Computed values

Within r²SCAN, the (101) facet of Fe4Ni5 (P4/mmm, #123) is found to have an electron work function of 4.32 eV. Within r²SCAN, the (10-10) surface of Hf2GaC (P63/mmc) is found to have an electron work function of 3.74 eV. Within r²SCAN, the (101) facet of HfZnAl2 (P4/mmm, #123) is found to have an electron work function of 4.06 eV. The (11-20) facet of Zr2CoAl3 (R-3m, #166) was studied in r²SCAN, where its electron work function equals 4.22 eV. The (21-31) surface of CaPd2Cu3 (P6/mmm) was studied in r²SCAN, where its electron work function equals 3.97 eV. Within r2SCAN+rVV10, the (310) facet of Y3Cu3Sb4 (I-43d, #220) is found to have an electron work function of 4.21 eV. Within r²SCAN, the (010) facet of Fe5Co (Cmmm, #65) is found to have an electron work function of 4.87 eV. The (411) facet of Ti4TaGe3 (I4/mcm, #140) was studied in r²SCAN, where its electron work function equals 3.96 eV. Within r2SCAN+D4, the (0001) facet of Nb2CBi2 (R-3m, #166) is found to have an electron work function of 4.09 eV. The (210) facet of cubic BaMoO3 was studied in r2SCAN+rVV10, where its electron work function equals 2.43 eV. Within r²SCAN, the (20-21) facet of TiCrAs2 (P-3m1, #164) is found to have an electron work function of 4.37 eV. Within r2SCAN+rVV10, the (10-10) facet of D019 WIr3 (P6_3/mmc, #194) is found to have an electron work function of 5.26 eV.